Calculated properties

According to DFT-LDA, Mg15Rh3CuHg2 in C2/m (remark: doubtful: it includes the strain energy of another functional's geometry) has an excess enthalpy over a mechanical mixture of P4/mmm Mg5RhCu and P4/mmm Mg5RhHg of 2.085 meV atom⁻¹.
At the GGA-PBEsol level, the (11-20) SrRhF6 surface in R-3m (slab thickness = 10.8 Å) shows an E_vac − EF of 7.39 eV.